DFT results

compound  space group  case  functional  energy relative to the unstrained cell [meV/atom]  mean in-plane stress, positive in tension [GPa]
ZrRuCo4  F-43m  -2% biaxial strain in the (001) plane  SevenNet-0 (machine-learned potential)  6.992  -4.486
AuAgCl6  P312  +2.25% biaxial strain in the (0001) plane  DFT (PBEsol)  2.714  0.932